Calculated properties

According to DFT-r2SCAN, Al$_{2}$MoV$_{5}$ [I4/mmm, No. 139] has a D(E$_{F}$) of 0.56 per eV per atom.